Calculated properties

r²SCAN+rVV10 gives CuZnTe2 in P3m1 a theoretical band gap of 0.00 eV.

HSE12s+SOC predicts that Pt3Au2Cu4 in C2/m has a theoretical band gap of 0.00 eV.

PBEsol+DMFT predicts that Tl$_{2}$CrF$_{6}$ in No. 164 has a theoretical band gap of 0.00 eV.

r²SCAN predicts that the (101) facet of RuCuAl$_{4}$ in No. 123 (t$_{film}$ = 13.4 Å) has a theoretical band gap of 0.00 eV.